At the r²SCAN+rVV10 level, RbZnIn₂Br₅ in I4/mcm shows an energy separation between the two highest valence bands of 0.00 eV. At the r2SCAN level, RbScO₂ in R-3m shows a number of electrons in occupied 4p states per Rb atom of 5.9, a centroid of the occupied Rb 4p PDOS (E_VBM = 0) of -10.21 eV, a number of electrons in occupied 3d states per Sc atom of 1.2, a centroid of the occupied Sc 3d PDOS (E_VBM = 0) of -1.82 eV, a number of electrons in occupied 2p states per O atom of 5.1 and a centroid of the occupied O 2p PDOS (E_VBM = 0) of -1.37 eV.